compound	case	method	remark	lower limit of log10 of the uptake-rate ratio W(110)/SiO2 at 350 °C	upper limit of the log10 uptake-rate ratio W(110)/SiO2 at 350 °C
bare W(110) as against amorphous SiO2 with 4.1 × 10¹⁴ OH/cm²	initial uptake of HfCl4 after the inhibitor butanoic acid (100 Pa; a layer with a one-molecule gap in each cell wherever it stays), at 10 Pa precursor	transition-state theory on rev-vdW-DF2//r²SCAN+rVV10 (no better than guessing on published processes)	this method missed its lab check on sticking probabilities; first steps on ideal surfaces, not a film's selectivity; one patch of a glass that a learned potential made; the limits are for a further step that takes 1 s or no time; the slab has a lower form; this approach missed its lab check on selectivity; uptake on SiO2 is rough; uptake on W(110) is rough	-2.1	0.0